Computed values

crystal & system & theory & remark & result \\
\hline
amorphous SiO2 with 4.1 OH per nm² & tricarbonyl(trimethylenemethane)ruthenium adsorbed on a full inhibitor layer of phenol (bound by phenol + OH* → C6H5O* + H2O; 4.1 per nm²), less one molecule per cell,, 1.45 nm² cell & transition-state theory on ωB97M-V//r2SCAN+rVV10 & not checked against measurements; one patch of a glass that a learned potential made; the slab has a lower form; with estimated vibrations & Arrhenius activation energy of molecular desorption (250 °C) 0.60 eV; log10 of the rate constant of molecular desorption in s⁻¹ (150 °C) 10.3; log10 of the rate constant of molecular desorption in s⁻¹ (250 °C) 11.7; log10 of the rate constant of molecular desorption in s⁻¹ (350 °C) 12.7 \\
clean W(110) & reaction [C4H9S]* + AlMe2(OiPr) → Me* + [C4H9S]AlMe(OiPr) (AlMe2(OiPr) = isopropoxodimethylaluminium) at a full inhibitor layer of butanethiol (bound by BuSH → C4H9S* + ½ H2; 6.1 per nm²), supercell area 1.48 nm², p$_{gas}$ = 10 Pa & transition-state theory on r2SCAN+rVV10 & not checked against measurements; an inhibitor lifts off the surface, over an unknown barrier; from a constrained structure, not a true saddle; with estimated vibrations & log10 of the prefactor of the reaction from the adsorbed state in s⁻¹ (250 °C) 10.7; log10 of the rate constant of the reaction from the adsorbed state in s⁻¹ (250 °C) -21.1 \\
bare TiN(100) surface & MoO2Cl2 adsorbed on a full inhibitor layer of iodoethane (bound by EtI → C2H5* + I*; 1.7 per nm²), supercell area 1.78 nm², p$_{gas}$ = 10 Pa & transition-state theory on optB88-vdW//r2SCAN+rVV10 & not checked against measurements; with estimated vibrations & log10 of the equilibrium fractional coverage by the intact molecule, ignoring reactions (400 °C) 0.0 \\
amorphous HfO$_{2}$ surface with an OH density of 6.7 nm⁻² & reaction O-H* + HfCp(OMe)3 → O-Hf(C5H5)(OMe)2* + MeOH (HfCp(OMe)3 = (cyclopentadienyl)trimethoxohafnium) at a full inhibitor layer of aniline (bound by aniline + OH* → C6H6N* + H2O; 4.2 per nm²), in-plane cell area 1.19 nm² & HSE06-D3(BJ)//r2SCAN+rVV10 & not checked against measurements; a surface atom is drawn up, over an unknown barrier; one patch of a glass that a learned potential made & reaction energy (from the separated reactants to the adsorbed products) 0.93 eV; reaction energy (from the separated reactants to the separated products) 1.39 eV \\
bare Ru(0001) & reaction Ru(tmm)(CO)3 → C7H5O3Ru* + H* (by C-H scission; Ru(tmm)(CO)3 = tricarbonyl(trimethylenemethane)ruthenium) at a full inhibitor layer of phenol (bound by phenol → C6H5O* + ½ H2; 2.5 per nm²), 1.57 nm² cell & r2SCAN+rVV10 & - & reacting C-H distance at the transition state 1.50 Å; reacting H-Ru distance at the transition state 1.62 Å; reacting C-Ru distance at the transition state 2.14 Å \\
a-Si$_{3}$N$_{4}$ (F: 4.3 nm⁻², NH: 4.3 nm⁻²) & reaction N-H* + Ru(PhEt)(Et-chd) → N-Ru(Et-chd)(PhEt·H)* (Ru(PhEt)(Et-chd) = (1-ethyl-1,4-cyclohexadiene)(ethylbenzene)ruthenium), supercell area 1.16 nm², p$_{gas}$ = 10 Pa & transition-state theory on r2SCAN+rVV10 & this method missed its lab check on sticking probabilities; a higher saddle may lie on the way; a lower path may exist; crowded by its periodic images; its edge-sharing tetrahedra may be unusually reactive; one patch of a glass that a learned potential made; the product can fall back, so it assumes a further step that takes 1 s; the slab has a lower form; with estimated vibrations & log10 of the net rate per site in s⁻¹, ignoring competing reactions (150 °C) -17.5; log10 of the net rate per site in s⁻¹, ignoring competing reactions (250 °C) -16.2; log10 of the net rate per site in s⁻¹, ignoring competing reactions (350 °C) -16.2; log10 of the net rate per site in s⁻¹, ignoring competing reactions (450 °C) -16.1 \\
amorphous Al$_{2}$O$_{3}$ surface with an OH density of 7.2 nm⁻² & reaction C6H15Si* + H2 → C6H16Si + H* at a full inhibitor layer of butyl(dimethylamino)dimethylsilane (bound by SiMe2(nBu)(NMe2) + H* → SiC6H15* + C2H7N; 2.7 per nm²), in-plane cell area 1.11 nm² & r2SCAN+rVV10 & one patch of a glass that a learned potential made; the slab has a lower form & Bader charge of the reacting O atom at the transition state -1.54 e; Bader charge of the reacting Si atom at the transition state 2.97 e \\
clean Cu(111) & reaction [C3H7O]* + Hf(NMe2)4 → NMe2* + [C3H7O]Hf(NMe2)3 (Hf(NMe2)4 = tetrakis(dimethylamido)hafnium) at a full inhibitor layer of isopropanol (bound by iPrOH → C3H7O* + ½ H2; 3.4 per nm²), less one molecule per cell,, in-plane cell area 1.48 nm² & rev-vdW-DF2//r2SCAN+rVV10 & not checked against measurements; from a constrained structure, not a true saddle; the products lie above the transition state; the top may be a constrained point on the way into the layer & transition-state energy (relative to the separated reactants) 0.06 eV \\